Computed values

compound & case & functional & remark & thermochemical reaction threshold ΔE(0 K) [eV] \\
\hline
the gas-phase dissociative ionization e⁻ + RhCp(CO)(PF3) → RhCp(CO)⁺ + PF3 + 2 e⁻ & - & PBE0-D3(BJ)//ωB97X-D3(BJ) & not checked against measurements & 9.21 \\
dissociative electron attachment to gas-phase Zr(CF$_3$)Cl$_3$ forming CF$_3$⁻ and ZrCl$_3$ & - & B2GP-PLYP-D3(BJ)//ωB97X-D3(BJ) & not checked against measurements & 1.13 \\
the gas-phase dissociative ionization e⁻ + AlH2(OH) → AlH2 + OH⁺ + 2 e⁻ & - & r²SCAN-D4//ωB97X-D3(BJ) & not checked against measurements & 18.33 \\
dissociative electron attachment to gas-phase Rh(CO)$_2$(NO) forming NO⁻ and Rh(CO)$_2$ & - & B2GP-PLYP-D3(BJ)//ωB97X-D3(BJ) & not checked against measurements & 2.14 \\
dissociative attachment process e + GaH$_3$(C$_2$H$_4$) → H⁻ + GaH$_2$(C$_2$H$_4$) in the gas phase & - & PBE0-D3(BJ)//ωB97X-D3(BJ) & not checked against measurements & 2.16 \\
gas-phase ion-pair formation e⁻ + GaF3(SMe2) → GaF3⁻ + Me2S⁺ + e⁻ & - & PBE0-D3(BJ)//ωB97X-D3(BJ) & not checked against measurements & 7.93 \\
gas-phase dissociative ionization e⁻ + Mg(OEt) → Mg + OEt⁺ (rearranged) + 2 e⁻ & - & ωB97M-V//ωB97X-D3(BJ) & not checked against measurements; unsure, as CCSD(T) disagrees & 8.48 \\
gas-phase dissociative ionization e⁻ + Se2 → Se⁺ + Se + 2 e⁻ & parent molecule: diselenium & B2GP-PLYP-D3(BJ)//ωB97X-D3(BJ) & not checked against measurements & 12.96 \\
ion-pair dissociation of gaseous Co(CO) into Co⁻ and CO⁺ by electron impact & - & r²SCAN-D4//ωB97X-D3(BJ) & not checked against measurements & 14.52 \\
the gas-phase ion-pair formation e⁻ + AlH(OH2) → AlH⁻ + H2O⁺ + e⁻ & - & CCSD(T)//ωB97X-D3(BJ) & not checked against measurements; a structure keeps a stray imaginary mode & 12.70 \\
dissociative electron attachment to gas-phase C$_2$H$_3$Cl yielding C$_2$H$_3$⁻ + Cl & parent molecule: chloroethylene & ωB97M-V//ωB97X-D3(BJ) & not checked against measurements & 3.37 \\
the gas-phase dissociative ionization e⁻ + TeH(NMe2) → TeH⁺ + NMe2 + 2 e⁻ & - & CCSD(T)//ωB97X-D3(BJ) & not checked against measurements & 10.70 \\